r²SCAN+rVV10 run on NiB4 (nickel boride) [R-3m, #166], (10-17) slab, NSP calculation finished: γ_surf = 2.54 J/m^2
HSE run on Al2SiTe [C2/m, #12] finished: calculated smallest direct band-gap energy E_g,dir = 1.34 eV, calculated band gap including spin-orbit coupling = 0.65 eV
r²SCAN+rVV10 run on Ca3(TeO3)2Br2 [C2/m, #12] finished: formation energy from the elements = -2.19 eV/atom
r²SCAN run on Ni3Cu4Zn [P4/mmm] finished: theoretical density = 9.20 g/cm^3, E_compound − E_competing phases = 48 meV atom⁻¹, cohesive energy per atom = 3.89 eV/atom, density of states at the Fermi level = 0.62 per eV per atom
r²SCAN run on CsCo3O6 (cesium cobalt oxide) [Cmcm, #63] finished: shear modulus = 31 GPa, tensile modulus = 81 GPa
r²SCAN+rVV10 run on Rb2MnH6 (rubidium manganese hydride) [Fm-3m, #225], face: (3 3 1) finished: weighted surface energy of the Wulff shape = 0.19 J/m^2, Wulff shape flatness = 1, elongation ratio of the Wulff shape = 1, formation energy ΔE_f for a 5 nm crystallite = -0.191 eV/atom
r²SCAN+rVV10 run on PrVO4 [I41/amd] finished: shear modulus = 39 GPa, tensile modulus = 108 GPa
the study of a defect (r²SCAN, against HSE06's band edges) run on BeCN2 [I-4m2, #119], interstitial Mg finished: mid-gap defect formation energy in the most favourable chemical-potential limit = 4.06 eV, ΔE_f of the interstitial (E_F at mid-gap, μ of the pure element) = 1.23 eV
the study of a defect (r²SCAN+rVV10, against HSE06's band edges) run on ordered AlSb0.5As0.5 [I-42d, #122], As-site Ge finished: mid-gap defect formation energy in the most favourable chemical-potential limit = 0.28 eV
HSE run on Rb2SnO2 (rubidium tin oxide) [P2_12_12_1, #19] finished: calculated energy gap = 3.02 eV
GGA-PBEsol run on La2Pt4B (lanthanum platinum boride) [P2_1/m, #11], (10-1) slab finished: γ_surf = 1.04 J/m^2
vdW-DF3-opt2 run on BiInS [C2/m] finished: formation energy from the elements = -0.33 eV/atom
r²SCAN run on Lu2Fe2P2N [C2/m] (remark: the magnetic order is undecided) finished: magnetic moment per atom = 0.90 μB per atom
r²SCAN run on K4TeO5 [I4, #79], (101) slab (remark: may be polar) finished: γ_surf = 0.45 J/m^2
HSE06+D3 run on YSbSe3 [Pnma, #62] finished: calculated smallest direct band-gap energy E_g,dir = 1.37 eV, calculated band gap including spin-orbit coupling = 1.23 eV, theoretical density = 5.51 g/cm^3, E_compound − E_competing phases = 55 meV atom⁻¹
HSE run on MgAl6O10 (magnesium aluminum oxide) [Cm, #8] finished: volume = 9.3 Å^3/atom